First-principles data

When Pb2Sn2SeTe3 in C2/m is calculated with PET-OMat-S (machine-learned potential), the mean atomic volume is 32.8 Å³ per atom. We ran vdW-DF on the (101) surface of LuAg4 in I4/m (10.5 Å film) (remark: doubtful: it includes the strain energy of another functional's geometry) and found that its specific surface energy is 1.16 J/m2. When Hf3Si2 in P4/mbm is calculated with r²SCAN+D3(BJ)+SOC, the electronic density of states near the Fermi level (within about 0.4 eV) is 0.621 states/eV per atom. We ran r²SCAN+rVV10 on a neutral Mn vacancy (V_Mn) (site 1 of 2) in orthorhombic cesium manganese selenide (Cs₂Mn₃Se₄) in Ibam (36-atom cell) (remark: not the ground state) and found that its net μ_spin per cell is 53 μB and its maximum spin magnetic moment on a single atom is 4.488 μB. We ran PBEsol on a (001) thin film of magnesium hafnium nitride (MgHf₄N₅) (about 9 Å thick ({100} on the underlying cubic axes), with Zn for the outermost Mg) and found that its average nearest-neighbour interatomic distance is 2.152 Å, its thickness d from the bottommost to the topmost atom is 6.800 Å and its distance from a substituted site to the nearest host atom in the film is 2.210 Å. We ran r2SCAN on the neutral H interstitial (Hᵢ) in rhombohedral gold tin antimonide (AuSn₂Sb) in R3̄m (28-atom cell) and found that its electronic density of states near the Fermi level (within about 0.4 eV) is 0.396 states/eV per atom. When a (110) slab of tetragonal BaYPt₂ intermetallic in P4/mmm (7.5 Å film) is calculated with MS-PBEl (remark: doubtful: it includes the strain energy of another functional's geometry), the specific surface energy is 0.72 J/m2. We ran HISS on the neutral H interstitial (Hᵢ) in cubic TiWMn₄ intermetallic in F4̄3m (24-atom cell) and found that its electronic density of states near the Fermi level (within about 0.4 eV) is 0.613 states/eV per atom.